Calculated properties

RbZnP (space group P63/mmc, #194), (11-20)-oriented surface, 4.1 Å film; GGA-PBEsol; surface energy γ 0.43 J/m^2
ScAgZn2 (space group F-43m, #216), (110)-oriented surface, 6.8 Å film; r2SCAN meta-GGA; surface energy γ 1.23 J/m^2
Ta2PtPd4 (space group C2/m, #12), (100)-oriented surface, 4.4 Å film; PET-OMAD-S (machine-learned potential); surface energy γ 2.27 J/m^2
Rb2LiAlF6 (space group P-3m1, #164), (11-20)-oriented surface, 8.8 Å film; r²SCAN+SOC (remark: doubtful: it includes the strain energy of another functional's geometry); surface energy γ 0.34 J/m^2
ZrNiSi (space group P4/nmm, #129), (001)-oriented surface, 6.3 Å film; PET-OMat-S (machine-learned potential); surface energy γ 1.46 J/m^2
Mg2GeO4 (magnesium orthogermanate) (space group Pbam, #55), (010)-oriented surface, 13.5 Å film; GGA-PBEsol; surface energy γ 1.35 J/m^2
Sc5SiTe4 (space group I4/m, #87), (100)-oriented surface, 13.6 Å film; PET-OMat-S (machine-learned potential); surface energy γ 0.72 J/m^2
Nb5W3 (space group P4/mmm, #123), (110)-oriented surface, 4.5 Å film; PET-OMat-S (machine-learned potential); surface energy γ 2.42 J/m^2
YZr2Ga (space group Cmcm, #63), (001)-oriented surface, 8.3 Å film; GGA-PBEsol; surface energy γ 1.50 J/m^2
CsCaBr3 (cesium calcium bromide) (space group Cmcm, #63), (110)-oriented surface, 12.4 Å film; PET-OMat-S (machine-learned potential); surface energy γ 0.18 J/m^2
Sc3Te2Se2 (space group C2/m, #12), (001)-oriented surface, 13.6 Å film; HISS (remark: doubtful: it includes the strain energy of another functional's geometry); surface energy γ 0.33 J/m^2
Hf4TiN5 (space group I4/m, #87), (001)-oriented surface, 6.7 Å film; GGA-PBEsol; surface energy γ 1.60 J/m^2
orthorhombic KCNS, (010)-oriented surface, 9.9 Å film; revTPSS (remark: doubtful: it includes the strain energy of another functional's geometry); surface energy γ 0.14 J/m^2
β-Sr2GeN2, (110)-oriented surface, 4.8 Å film; PET-OMAD-S (machine-learned potential); surface energy γ 0.69 J/m^2
CuInSn2 (space group P4/mmm, #123), (110)-oriented surface, 6.8 Å film; AM05; surface energy γ 0.40 J/m^2
GaAl2AsSb2 (space group I-4m2), (100) surface, 4.2 Å film; GGA-PBEsol; surface energy γ 0.54 J/m^2